Computed values

With r2SCAN, we obtain for F4LiZn [P21/c] a hole mass along an axis tilted 6° from [101] of 2.8 m₀, a hole mass along an axis tilted 3° from [10−1] of 3.8 m₀ and an effective mass of holes in the b direction of 4.9 m₀.